Crystal; Case; Theory; Remark; Result
amorphous 1:1:4 indium-gallium-zinc oxide; "O atom (bonded to 1 In and 3 Zn; 3.63 Å from the defect) at an O vacancy holding one H (charge +1; as H on metal; the missing O was bonded to 1 Ga and 3 Zn; nearest metals Ga at 1.7 Å, Zn at 1.9 Å, Zn at 2.5 Å, Zn at 2.6 Å and Zn at 3.2 Å)"; DFT (r2SCAN); "not checked against measurements; a learned potential made the glass; includes a lasting rearrangement of the glass; without the cell's charged background, about 0.2 eV higher per unit of positive charge; with the core hole its sign may differ"; "O 1s binding energy shift in the initial-state approximation, relative to the O mean in the pristine film -0.29 eV; initial-state contribution to the O 1s binding energy shift, referenced to the same atom with no defect present 0.03 eV"
amorphous indium-zinc oxide (1:2 In:Zn); "O atom (bonded to 1 In and 2 Zn; to 2 In and 2 Zn without the defect; 1.59 Å from the defect) at interstitial H (charge -1; as a hydroxyl; nearest metals In at 2.6 Å, Zn at 2.7 Å, In at 2.8 Å, Zn at 2.8 Å and Zn at 2.9 Å)"; DFT (r2SCAN); "not checked against measurements; a learned potential made the glass; metals trap two of the electrons, and in HSE06 such forms are almost never as stable as charge +1; includes a lasting rearrangement of the glass; without the cell's charged background, about 0.2 eV higher per unit of positive charge; with the core hole its sign may differ"; "O 1s binding energy shift in the initial-state approximation, relative to the O mean in the pristine film -0.33 eV; initial-state contribution to the O 1s binding energy shift, referenced to the same atom with no defect present -0.22 eV"
amorphous 2:3:1 indium-gallium-zinc oxide; "O atom (bonded to 2 In, 1 Ga and 1 Zn; to 2 In and 1 Zn without the defect; 3.63 Å from the defect) at an O vacancy holding one H (charge -1; as H on metal; the missing O was bonded to 2 In and 1 Ga; nearest metals Ga at 1.8 Å, In at 2.2 Å, In at 2.2 Å, Ga at 3.4 Å and In at 3.5 Å)"; DFT (r2SCAN); "not checked against measurements; a learned potential made the glass; it may ionize in a larger cell; metals trap two of the electrons, and in HSE06 such forms are almost never as stable as charge +1; includes a lasting rearrangement of the glass; without the cell's charged background, about 0.2 eV higher per unit of positive charge; with the core hole its sign may differ"; "O 1s binding energy shift in the initial-state approximation, relative to the O mean in the pristine film -0.09 eV; initial-state contribution to the O 1s binding energy shift, referenced to the same atom with no defect present 0.19 eV"
amorphous InGaZnO₄ with a low mass density of 5.24 g cm⁻³; "O atom (bonded to 2 Ga and 1 Zn; 2.75 Å from the defect) at an O vacancy holding two H (charge +2; as one H on metal and a hydroxyl; the missing O was bonded to 2 Ga and 1 Zn; nearest metals Ga at 1.8 Å, Zn at 2.0 Å, Ga at 2.7 Å, Zn at 3.1 Å and Zn at 3.6 Å)"; DFT (r2SCAN); "not checked against measurements; a learned potential made the glass; without the cell's charged background, about 0.2 eV higher per unit of positive charge; with the core hole its sign may differ"; "O 1s binding energy shift in the initial-state approximation, relative to the O mean in the pristine film 0.06 eV; initial-state contribution to the O 1s binding energy shift, referenced to the same atom with no defect present 0.07 eV"
amorphous 2:1:3 indium-gallium-zinc oxide; "O atom (bonded to 1 In, 1 Ga and 1 Zn; 2.83 Å from the defect) at an O vacancy (charge +2; the missing O was bonded to 2 In, 1 Ga and 1 Zn; nearest metals In at 2.4 Å, In at 2.5 Å, Zn at 2.6 Å, Ga at 2.8 Å and Zn at 2.9 Å)"; DFT (r2SCAN); "not checked against measurements; a learned potential made the glass; without the cell's charged background, about 0.2 eV higher per unit of positive charge; with the core hole its sign may differ"; "O 1s binding energy shift in the initial-state approximation, relative to the O mean in the pristine film 0.15 eV; initial-state contribution to the O 1s binding energy shift, referenced to the same atom with no defect present 0.25 eV"
amorphous indium-zinc oxide (1:5 In:Zn); "O atom (bonded to 4 Zn; 3.61 Å from the defect) at an O vacancy holding one H (charge +1; as H on metal; the missing O was bonded to 1 In and 4 Zn; nearest metals Zn at 1.8 Å, Zn at 2.2 Å, In at 2.2 Å, Zn at 2.6 Å and Zn at 2.7 Å)"; DFT (r2SCAN); "not checked against measurements; a learned potential made the glass; without the cell's charged background, about 0.2 eV higher per unit of positive charge; with the core hole its sign may differ"; "O 1s binding energy shift in the initial-state approximation, relative to the O mean in the pristine film -0.42 eV; initial-state contribution to the O 1s binding energy shift, referenced to the same atom with no defect present -0.24 eV"
SiO₂ on polar Al₀.₂₅Ga₀.₇₅N surfaces; model's only O atom bonded to two Si and one Ga in the amorphous SiO2 in a stack; PBEsol on HSE06 geometries; "atoms' shifts narrowly missed their lab check; one small model of the interface"; initial-state contribution to the O 1s binding-energy shift, measured from the mean line inside amorphous SiO₂ 1.19 eV
amorphous 1:3:2 indium-gallium-zinc oxide; "O atom (bonded to 2 In and 1 Ga; 3.95 Å from the defect) at an O vacancy (charge 0; the missing O was bonded to 1 In, 1 Ga and 1 Zn; nearest metals Zn at 1.7 Å, In at 2.0 Å, Ga at 2.6 Å, Zn at 3.2 Å and Ga at 3.6 Å)"; DFT (r2SCAN); "not checked against measurements; a learned potential made the glass; with the core hole its sign may differ"; "O 1s binding energy shift in the initial-state approximation, relative to the O mean in the pristine film -0.19 eV; initial-state contribution to the O 1s binding energy shift, referenced to the same atom with no defect present 0.14 eV"
amorphous 3:1:1 indium-gallium-zinc oxide; "O atom (bonded to 2 In, 1 Ga and 1 Zn; 3.69 Å from the defect) at interstitial H (charge -1; as a hydroxyl; nearest metals In at 2.7 Å, In at 2.8 Å, In at 2.9 Å, In at 3.0 Å and Zn at 3.1 Å)"; DFT (r2SCAN); "not checked against measurements; a learned potential made the glass; metals trap two of the electrons, and in HSE06 such forms are almost never as stable as charge +1; includes a lasting rearrangement of the glass; without the cell's charged background, about 0.2 eV higher per unit of positive charge; with the core hole its sign may differ"; "O 1s binding energy shift in the initial-state approximation, relative to the O mean in the pristine film 0.19 eV; initial-state contribution to the O 1s binding energy shift, referenced to the same atom with no defect present -0.11 eV"
amorphous 5:1:3 indium-gallium-zinc oxide; "O atom (bonded to 2 In and 1 Ga; 3.67 Å from the defect) at an O vacancy holding one H (charge -1; as H on metal; the missing O was bonded to 1 Ga and 2 Zn; nearest metals Zn at 2.0 Å, Zn at 2.0 Å, Ga at 2.1 Å, In at 2.6 Å and Ga at 3.3 Å)"; DFT (r2SCAN); "not checked against measurements; a learned potential made the glass; metals trap two of the electrons, and in HSE06 such forms are almost never as stable as charge +1; without the cell's charged background, about 0.2 eV higher per unit of positive charge; with the core hole its sign may differ"; "O 1s binding energy shift in the initial-state approximation, relative to the O mean in the pristine film -0.56 eV; initial-state contribution to the O 1s binding energy shift, referenced to the same atom with no defect present 0.01 eV"
amorphous 3:1:2 indium-gallium-zinc oxide; "O atom (bonded to 3 In and 1 Ga; 2.54 Å from the defect) at an O vacancy holding two H (charge 0; as two H on metals; the missing O was bonded to 4 In; nearest metals In at 1.9 Å, In at 2.2 Å, In at 2.4 Å, In at 2.4 Å and Ga at 3.4 Å)"; DFT (r2SCAN); "not checked against measurements; a learned potential made the glass; with the core hole its sign may differ"; "O 1s binding energy shift in the initial-state approximation, relative to the O mean in the pristine film 0.78 eV; initial-state contribution to the O 1s binding energy shift, referenced to the same atom with no defect present 0.17 eV"
amorphous In₂O₃ (a-In₂O₃); "O atom (bonded to 4 In; 3.18 Å from the defect) at an O vacancy (charge 0; the missing O was bonded to 3 In; nearest metals In at 1.5 Å, In at 2.0 Å, In at 2.3 Å, In at 3.4 Å and In at 3.6 Å)"; DFT (r2SCAN); "not checked against measurements; a learned potential made the glass; it may ionize in a larger cell; with the core hole its sign may differ"; "O 1s binding energy shift in the initial-state approximation, relative to the O mean in the pristine film 0.65 eV; initial-state contribution to the O 1s binding energy shift, referenced to the same atom with no defect present 0.13 eV"
amorphous indium-zinc oxide (1:3 In:Zn); "O atom (bonded to 2 In and 2 Zn; 3.23 Å from the defect) at interstitial H (charge +1; as a hydroxyl; nearest metals Zn at 2.5 Å, In at 2.6 Å, Zn at 2.6 Å, Zn at 2.6 Å and Zn at 2.6 Å)"; DFT (r2SCAN); "not checked against measurements; a learned potential made the glass; without the cell's charged background, about 0.2 eV higher per unit of positive charge; with the core hole its sign may differ"; "O 1s binding energy shift in the initial-state approximation, relative to the O mean in the pristine film -0.15 eV; initial-state contribution to the O 1s binding energy shift, referenced to the same atom with no defect present 0.05 eV"
amorphous indium-gallium oxide (1:1 In:Ga); "O atom (bonded to 3 In and 1 Ga; 2.65 Å from the defect) at interstitial H (charge +1; as a hydroxyl; nearest metals In at 2.7 Å, In at 2.7 Å, Ga at 2.8 Å, In at 2.8 Å and In at 2.9 Å)"; DFT (r2SCAN); "not checked against measurements; a learned potential made the glass; includes a lasting rearrangement of the glass; without the cell's charged background, about 0.2 eV higher per unit of positive charge; with the core hole its sign may differ"; "O 1s binding energy shift in the initial-state approximation, relative to the O mean in the pristine film 0.21 eV; initial-state contribution to the O 1s binding energy shift, referenced to the same atom with no defect present 0.20 eV"
amorphous indium-gallium oxide (3:1 In:Ga); "O atom (bonded to 3 In and 1 Ga; 2.82 Å from the defect) at an O vacancy holding one H (charge +1; as H on metal; the missing O was bonded to 3 In and 1 Ga; nearest metals In at 2.0 Å, In at 2.2 Å, In at 2.3 Å, Ga at 2.9 Å and In at 3.7 Å)"; DFT (r2SCAN); "not checked against measurements; a learned potential made the glass; without the cell's charged background, about 0.2 eV higher per unit of positive charge; with the core hole its sign may differ"; "O 1s binding energy shift in the initial-state approximation, relative to the O mean in the pristine film 0.81 eV; initial-state contribution to the O 1s binding energy shift, referenced to the same atom with no defect present -0.03 eV"
amorphous Ga-Zn oxide (Ga:Zn = 1:5); "O atom (of a hydroxyl; neighbours Ga at 1.89 Å (which has 4 O), Zn at 1.96 Å (4 O); H at 0.988 Å; 0.99 Å from the defect) at interstitial H (charge +1; as a hydroxyl; nearest metals Ga at 2.3 Å, Zn at 2.6 Å, Ga at 2.7 Å, Zn at 2.9 Å and Zn at 3.1 Å)"; DFT (r2SCAN); "not checked against measurements; a learned potential made the glass; without the cell's charged background, about 0.2 eV higher per unit of positive charge; with the core hole its sign may differ"; "O 1s binding energy shift in the initial-state approximation, relative to the O mean in the pristine film 0.27 eV; initial-state contribution to the O 1s binding energy shift, referenced to the same atom with no defect present 0.72 eV"